r2SCAN+rVV10 predicts that Al5Nb3O12 [Cmcm] has a shear modulus of 131 GPa and a Young's modulus of 316 GPa. DFT-r2SCAN gives Al3GaO11PbPt2 [P6_3mc] a shear modulus of 90 GPa and a Young's modulus of 230 GPa. DFT-r2SCAN gives N8Sc5Zr3 [R-3m] a shear modulus of 175 GPa and a Young's modulus of 420 GPa. DFT-r2SCAN gives Ta8MoGa2Ge [Cccm] a shear modulus of 62 GPa and a Young's modulus of 169 GPa. DFT-r2SCAN predicts that AgCuSb2Se4 [P2_1/c] has a shear modulus of 16 GPa and a Young's modulus of 42 GPa. DFT-r2SCAN gives BiO2 [Fm-3m] a shear modulus of 51 GPa and a Young's modulus of 137 GPa. DFT-r2SCAN gives Al5CsS8 [I-4m2] a shear modulus of 28 GPa and a Young's modulus of 70 GPa. DFT-r2SCAN gives Na3PrN [P4/nmm] a shear modulus of 14 GPa and a Young's modulus of 34 GPa. DFT-r2SCAN gives rock-salt HK a shear modulus of 11 GPa and a Young's modulus of 27 GPa. DFT-r2SCAN gives Cu2Al3 [P63/mmc] a shear modulus of 33 GPa and a Young's modulus of 89 GPa. DFT-r2SCAN gives Ba3BiN6 [Pm-3] a shear modulus of 8 GPa and a Young's modulus of 23 GPa. r2SCAN+rVV10 predicts that Al4SnGeTe2 [I-42m] has a shear modulus of 30 GPa and a Young's modulus of 76 GPa.